First-principles data

At the HSE06 on r²SCAN geometries level, an In atom (bonded to 6 O; 3.58 Å from the defect) at an O vacancy (charge +2; the missing O was bonded to 4 In; nearest metals In at 1.8 Å, In at 2.4 Å, In at 2.9 Å, In at 3.0 Å and Zn at 3.2 Å) in indium zinc oxide (amorphous, 5 In per 1 Zn) (remark: such values missed their lab check, which had only other elements; a learned potential made the glass) shows a ¹¹⁵In NMR quadrupolar coupling parameter C_Q of -216 MHz.